formula, symmetry, system, theory, remark, mh* (harmonic average over directions) [m0]
trigonal W4S5Se3, P3m1, -0.5% biaxial strain in the (0001) plane, LDA, -, 0.775
orthorhombic MoO3, Pna21, +1.5% shear strain between [001] and [010], r2SCAN, doubtful, 3.354
ScGaSi2O7, C2, on the lattice of ScInSi2O7, LDA, doubtful, 2.181
Hf2ZrTiO8, C222, +1% biaxial strain in the (001) plane, PBEsol, doubtful, 2.535